compound, space group, theory, net magnetization [μ_B/atom]
O12Y4Zr3, P-1, r2SCAN+rVV10, 0.0
K2Te3Zr, P21/c, r2SCAN+rVV10, 0.0
GaMg7, Pmmn, r²SCAN, 0.0
rhombohedral Bi2Te3, R-3m, r2SCAN+D4, 0.0
LaNi4O(AsO3)(AsO4)2, P1, r²SCAN, 0.0
Cd23Be6GeSe30, P1, HSEsol, 0.0
Nb4RuTa4, I4/mmm, r²SCAN, 0.0
HfO6Sc3, P21/m, r²SCAN, 0.0